Simulation summary

* LuZn3InO6 (R3m): DFT (r2SCAN) ΔE$_f$ -2.05 eV per atom
* Ga$_7$P$_4$As$_3$ (R3m, No. 160): N12-SX theoretical band gap E$_g$ 2.14 eV
* Cs4AuCuAs2 (C2/m), -1.5% uniaxial strain along [100]: DFT (r2SCAN) (remark: without LO-TO splitting) highest optical phonon frequency at Γ 266 cm⁻¹
* SmIrPt (Imma, No. 74): hybrid DFT (HSE06) atomic volume 18.5 Å3/atom
* BaZn$_2$AgSi (I4mm, No. 107): hybrid DFT (HSE06) atomic volume 22.2 Å3/atom
* ScAlTa$_2$O$_8$ (P2/m, No. 10): DFT (PBEsol) atomic volume 11.1 Å3/atom
* LiInTe$_2$ (P-3m1, No. 164), +0.75% uniaxial strain along [11-20]: DFT (LDA) (remark: without LO-TO splitting) highest optical phonon frequency at Γ 258 cm⁻¹
* MgNi$_2$Al (P4/mmm, No. 123): LAK DOS within ~0.4 eV of E$_F$ 0.495 states/eV per atom